Computed values

When tetragonal Ba<sub>2</sub>CuFeO<sub>3</sub>S in P4/nmm, #129 ((100)-plane biaxial strain: -3.6%) is calculated with r2SCAN, the density of states within about 0.4 eV of the Fermi level is 0.132 states/eV per atom, the spin polarisation near the Fermi level is -33.10 %, the largest spin moment on one atom is 3.982 μB, the energy relative to the unstrained cell is 21.10 meV/atom and the mean in-plane stress, positive in tension is -5.749 GPa.
When tetragonal WIr<sub>2</sub>Co in I4/mmm, #139 (ferromagnetic alignment) is calculated with LDA, the density of states within about 0.4 eV of the Fermi level is 0.905 states/eV per atom, the spin polarisation near the Fermi level is -14.72 % and the largest spin moment on one atom is 1.102 μB.
When orthorhombic Pt<sub>6</sub>FeCo<sub>5</sub> in Immm, #71 (at the lattice parameters of Mn<sub>6</sub>FeCo<sub>5</sub>) is calculated with PBEsol, the density of states within about 0.4 eV of the Fermi level is 1.599 states/eV per atom, the spin polarisation near the Fermi level is -35.18 % and the largest spin moment on one atom is 2.443 μB.
When cubic Cr<sub>3</sub>SnN in Pm-3m, #221 is calculated with PBEsol, the density of states within about 0.4 eV of the Fermi level is 1.172 states/eV per atom and the largest spin moment on one atom is 0.801 μB.
When rhombohedral CaY<sub>3</sub>Al<sub>8</sub> in R3m, #160 ((0001)-plane biaxial strain: -1%) is calculated with TASK, the density of states within about 0.4 eV of the Fermi level is 0.447 states/eV per atom.
When monoclinic CrTa<sub>4</sub>NbB<sub>6</sub> in P2/m, #10 is calculated with MS1, the density of states within about 0.4 eV of the Fermi level is 0.273 states/eV per atom.
We ran MGGAC on MgRh4Al3 in P4/mmm and found that its density of states within about 0.4 eV of the Fermi level is 0.183 states/eV per atom.
When tetragonal ordered Mg<sub>0.5</sub>Zn<sub>0.5</sub>Pd in P4/mmm, #123 (P4/mmm atomic arrangement with 33% mixed pairs) is calculated with r2SCAN+SOC (remark: doubtful: the k-mesh, or the interpolation on it, may be too coarse), the density of states within about 0.4 eV of the Fermi level is 0.331 states/eV per atom.